Compound  Case  Theory  Remark  Core-level Al 2p3/2 binding-energy shift (relative to the substrate's own line) [eV]  Initial-state part of the Al 2p3/2 shift (relative to the substrate's own line) [eV]  Final-state (screening) part of the Al 2p3/2 shift (relative to the substrate's own line) [eV]
bare amorphous Al2O3  surface Al atom (bonded to 3 O, and to F of the adsorbate; 0.2 Å below the adsorbate-free surface's top heavy atom) beside intact adsorbed WF6, coverage 0.90 per nm²  r2SCAN ΔSCF on r2SCAN+rVV10 geometries  its lab check passed, but had no case like this; one small patch, and a learned potential made the glass; partly dissociated, with a bond stretched by over 18%; at best metastable, as a reacted form is lower  0.42  0.04  0.38